Q: What does r2SCAN give for ordered YSc1.5In0.5N3 (C2/m)?
A: The orientationally averaged effective hole mass (harmonic average) is 0.624 m₀.

Task: estimate the WC result for MgHgSi2S5O (P1).
Answer: orientationally averaged effective hole mass (harmonic average) 0.701 m₀ and enthalpy of mixing ΔH_mix from the R3 end members MgHgSi2O6 and MgHgSi2S6 93.43 meV per atom

Task: estimate the revPBE result for NaLiTiMoO6 (R3).
Answer: orientationally averaged effective hole mass (harmonic average) 2.600 m₀

Q: What does LDA give for GaBP2 (R3m)?
A: The orientationally averaged effective hole mass (harmonic average) is 0.255 m₀.

Task: estimate the LDA result for ordered SnS1.25Se0.75 (Pm) (remark: doubtful).
Answer: orientationally averaged effective hole mass (harmonic average) 0.688 m₀

Task: estimate the PW91 result for La2Zr2O7 (Fd-3m) (remark: doubtful).
Answer: orientationally averaged effective hole mass (harmonic average) 0.813 m₀

Q: What does revPBE give for Hf3SeS5 (P31m)?
A: The orientationally averaged effective hole mass (harmonic average) is 0.617 m₀.

Q: What does rev-vdW-DF2 give for a 2D form of boron nitride (P-6m2) (4L)?
A: The orientationally averaged effective hole mass (harmonic average) is 0.927 m₀.

Q: What does rSCAN give for Ti4PdPt3Sn4 (P-43m)?
A: The orientationally averaged effective hole mass (harmonic average) is 0.755 m₀.

Task: estimate the PBE+D3(BJ) result for HfSn2S5Se (Cm).
Answer: orientationally averaged effective hole mass (harmonic average) 0.563 m₀

Task: estimate the PBE+D3 result for Ga2AlPAs2 (I-4m2).
Answer: orientationally averaged effective hole mass (harmonic average) 0.181 m₀

Task: estimate the LDA result for ordered W0.5Mo0.5STe (Cm).
Answer: orientationally averaged effective hole mass (harmonic average) 0.871 m₀

Q: What does optB88-vdW give for ordered Hf0.5Zr0.5Br1.5Cl2.5 (P1) (remark: doubtful)?
A: The orientationally averaged effective hole mass (harmonic average) is 2.874 m₀.

Q: What does r2SCAN give for In2Ga3As5 (Cm)?
A: The orientationally averaged effective hole mass (harmonic average) is 0.074 m₀.

Task: estimate the rev-vdW-DF2 result for ordered MoS0.75TeSe0.25 (Pm).
Answer: orientationally averaged effective hole mass (harmonic average) 1.630 m₀ and enthalpy of mixing ΔH_mix from the Pm end members Mo4S3Te5 and Mo4S3Se5 10.28 meV per atom

Q: What does r2SCAN+D3(BJ) give for a 2D form of gallium(II) telluride (R3m) (2L)?
A: The orientationally averaged effective hole mass (harmonic average) is 1.578 m₀.

Q: What does PBE give for BaPbHfZrO6 (Pmmm) (remark: doubtful)?
A: The orientationally averaged effective hole mass (harmonic average) is 1.661 m₀.

Task: estimate the optB88-vdW result for CdTa2O6 (C2/m).
Answer: orientationally averaged effective hole mass (harmonic average) 1.186 m₀

Task: estimate the PBE+D3(BJ) result for a sheet of In3GaSe3S (Pm) (2 layers).
Answer: orientationally averaged effective hole mass (harmonic average) 2.138 m₀

Task: estimate the PBEsol result for NaLiCrO4 (Cmcm).
Answer: orientationally averaged effective hole mass (harmonic average) 2.869 m₀

Q: What does r2SCAN give for Ge3Sn3N8 (P-6) (remark: doubtful)?
A: The orientationally averaged effective hole mass (harmonic average) is 1.746 m₀.

Task: estimate the PBE+D3(BJ) result for a 2D form of cadmium(II) chloride (R-3m) (4L) (remark: doubtful).
Answer: orientationally averaged effective hole mass (harmonic average) 4.818 m₀

Q: What does BLYP give for Ca2TiSnO6 (P4/mmm)?
A: The orientationally averaged effective hole mass (harmonic average) is 1.221 m₀.

Q: What does MS2 give for Ag2AlInTe4 (C2)?
A: The orientationally averaged effective hole mass (harmonic average) is 0.241 m₀.